Calculated properties

The nitrogen–nitrogen complex (NO–NO) in anatase titania (charge +1, spin 1/2, about Cs symmetry, nucleus: Ti with 4 O at 1.84 to 1.93 Å and 2 N at 1.90 to 2.23 Å, 2.23 Å from the atom with the most spin) was studied in DD-PBE0 on HSE06 geometries (remark: not checked against measurements; this charge is never the stable one), where its ⁴⁷Ti QCC equals 6.80 MHz. Within DD-PBE0 on HSE06 geometries, vanadium (V, which isn't a vacancy) on Ti's site in tetragonal SrTiO3 (space group I4/mcm) (charge -1, spin 1, about C1 symmetry, nucleus: Ti with 6 O at 1.85 to 2.04 Å, 3.87 Å from the atom with the most spin) (remark: not checked against measurements; some of the distortion may be the host's own) is found to have a ⁴⁷Ti QCC of -17.5 MHz.